Computed values

[r2SCAN on HSE06 geometries] baddeleyite-type hafnium oxide, lithium–carbon complex (Li_i–C_O), charge 0, spin 1/2, on the O site with 4 Hf at a mean 2.20 Å, about C1 symmetry, nucleus: Hf with 6 O at 2.03 to 2.25 Å and 1 C at 2.31 Å, 2.31 Å from the atom with the most spin (remark: the isotropic part lacks core polarization): Hf-177 isotropic HFCC = 120 MHz, ¹⁷⁷Hf anisotropic hyperfine parameter b (A∥ = a + 2b) = 17.3 MHz